Computed values

Formula; System; Method; Electron affinity (EA) [eV]
TeSe2; S substituting for Se in a sheet, 1 in 24; LDA; 3.8